At the GLLB-SC level, Pb3Te2Br2 (C2/m) (+0.75% biaxial strain in the (001) plane) shows a computed E_g^dir of 2.067 eV.